Calculated properties

B₂CdO₆Si in R3̄ | HSE06 (remark: without LO-TO splitting) | ω_max(Γ): 1281 cm⁻¹
KLiNb₂O₆ in R3 | HSE06 (remark: doubtful) | cell volume per atom: 13 Å3/atom